Calculated properties

With Boltzmann equation in PET-MAD, on a structure that the potential relaxed and DFT didn't, we obtain for BeZnTe₂ [I4̄2d, tetragonal] (temperature: 300) a Tr(κ_L)/3 at room temperature (BTE, ML interatomic potential) of 17.42 W/(m K), a κ_ph at room temperature along the most thermally conductive direction, from the BTE using a machine learning potential (MLP) of 18.03 W/(m K), a lattice thermal conductivity along the least conductive direction at room temperature (BTE, machine-learned potential) of 16.19 W/(m K), a κ_L,max/κ_L,min at room temperature (MLIP, BTE) of 1.11, an isotopically pure mean κ_L at room temperature (MLIP, BTE) of 18.35 W/(m K) and an avg. phonon linewidth/frequency (300 K, BTE, ML potential) of 0.58 %.
With DFT-r2SCAN, we obtain for the (211) surface of L12 TiNi3 [Pm-3m] (no spin) a γ_surf of 2.7 J/m2.
Calculations on ZnNb₃Ti [P4mm, tetragonal] with DFT-r2SCAN yield a formation enthalpy of -0.1 eV atom⁻¹.
With r²SCAN+U, we obtain for LiBeCr(PO4)2 [P3] (remark: the magnetic order is undecided) a largest atomic magnetic moment of 2.42 μ_B, a saturation magnetic polarisation J_s of 0.27 T and a magnetic energy difference ΔE = E_other − E_FM (lowest-energy other order) of 0.0 meV per magnetic atom.